Simulation summary

* α-cristobalite SiO2(101) with 4.9 single silanols per nm², band of the N-C stretch of CH3 bonded to N (mixed with the C-C stretch of CH3 bonded to C; one mode per cell) at the reacting site before the step O-Hf(NEtMe)(OH)2* + H2O → O-Hf(OH)3* + HNEtMe (earlier: Hf(NEtMe)4 binds at O-H and loses NEtMe as HNEtMe, then H2O replaces the grafted group's NEtMe with OH, releasing HNEtMe (twice)), 1.6 nm² cell: PBEsol avg. bond length (stretching bonds) 1.452 Å